Computed values

[DFT-PBEsol] In2GaP2As in I-4m2: formation energy = -0.2 eV per atom